Calculated properties

DFT-r2SCAN predicts that Mo<sub>2</sub>SiGe in Cmmm has a D<sub>calc</sub> of 8.159 g/cm^3, a mean distance to the closest neighbouring atom of 2.526 Å, a cell length a of 3.307 Å, a unit cell dimension b of 4.630 Å, a c of 7.779 Å and a Mo-site bond length averaged over the 12 nearest neighbours of 2.807 Å.
DFT-r2SCAN gives NbMg<sub>4</sub>PN<sub>6</sub> in Cm a D<sub>calc</sub> of 3.505 g/cm^3, a mean distance to the closest neighbouring atom of 1.852 Å, a cell length a of 5.758 Å, a unit cell dimension b of 9.843 Å, a c of 5.102 Å and a conventional unit cell angle β of 90.61 °.
DFT-r2SCAN predicts that ZnYBa in P4/mmm has a D<sub>calc</sub> of 4.833 g/cm^3, a mean distance to the closest neighbouring atom of 3.262 Å, a cell length a of 3.778 Å, a c of 14.04 Å and an Y-site bond length averaged over the 5 nearest neighbours of 3.152 Å.
DFT-HSE06 predicts that PbTl<sub>2</sub>I<sub>4</sub> in C2/m has a D<sub>calc</sub> of 5.915 g/cm^3, a mean distance to the closest neighbouring atom of 3.305 Å, a cell length a of 15.86 Å, a unit cell dimension b of 4.641 Å, a c of 10.05 Å and a conventional unit cell angle β of 121.5 °.